Crystal & Symmetry & Case & Theory & Result & lab value \\
\hline
wurtzite magnesium selenide & - & uniaxial [11-20] strain of +0.75% & DD-PBE0 & theoretical E$_g$ 4.04 eV & unstrained MgSe (zinc blende, F-43m): band gap = 4.05 eV (300 K) \\
CuY$_2$Ca & P4/mmm & - & SevenNet-0 (machine-learned potential) & bulk modulus K 39 GPa & - \\
AgZnGaTe3 & P1 & - & hybrid DFT (HSE06) & theoretical E$_g$ 0.93 eV & - \\
GaInSTe$_2$ & Cc & -1% isotropic strain within the (001) plane & TPSSh & theoretical minimum direct band gap 1.983 eV & - \\